[DFT (r2SCAN)] Ti13Si3 (Pmm2), Ga substituting for Si (site 3 of 3), 1 in 6: lattice parameter a = 4.548 Å, cell length b = 5.786 Å, lattice constant c = 9.734 Å, ⟨d_NN⟩ (dopant site, 12-fold coordination) = 2.841 Å, relative change in mean atomic volume = 0.638 %